Calculated properties

We ran r2SCAN on a Zn atom (bonded to 4 O; 2.79 Å from the defect) at interstitial H (charge -1; as H on metal; nearest metals In at 1.8 Å, Zn at 1.8 Å, Zn at 2.8 Å, Zn at 2.9 Å and Zn at 3.0 Å) in non-crystalline In-Zn oxide of metal composition In:Zn = 1:5 (remark: such values missed their lab check; a learned potential made the glass; usually not the lowest form at this charge) and found that its quadrupole coupling C_Q of ⁶⁷Zn is 21.9 MHz and its field-gradient asymmetry η is 0.19.
We ran harmonic transition-state theory on r2SCAN+rVV10//rev-vdW-DF2 on the reaction Al(Me-amd)I* → AlI* + Me-amd* on Al-terminated Ni2Al3(10-11) (Me-amd: N,N'-dimethylacetamidinate) (remark: the same calculation in rev-vdW-DF2 missed its lab check on barriers) and found that its log10 of the forward rate constant in s⁻¹ (200 °C) is 4.7, its log10 of the forward rate constant in s⁻¹ (300 °C) is 6.3, its log10 of the forward rate constant in s⁻¹ (400 °C) is 7.5 and its log10 of the backward rate constant in s⁻¹ (300 °C, per site at unit coverages) is 5.2.